Simulation summary

Crystal, Method, Remark, log10(k_f/s⁻¹) at 200 °C, log10(k_f/s⁻¹) at 300 °C, log10(k_f/s⁻¹) at 400 °C
surface reaction SiH3SiH2SiH2_ads → SiH2SiH2_ads + SiH3_ads at the Co/Si-terminated (100) surface of CoSi, harmonic transition-state theory on r2SCAN+rVV10//rev-vdW-DF2, the same calculation in rev-vdW-DF2 missed its lab check on barriers; an adsorbate has partly split; the slab's lower magnetic state isn't used, 7.9, 8.7, 9.3